Simulation summary

| crystal | system | method | density of states within about 0.2 eV of the Fermi level [states/eV per atom] | mean in-plane stress, positive in tension [GPa] |
|---|---|---|---|---|
| MnP-type nickel monosilicide | +2% (100) biaxial strain | HSE06 hybrid DFT | 0.207 | 4.204 |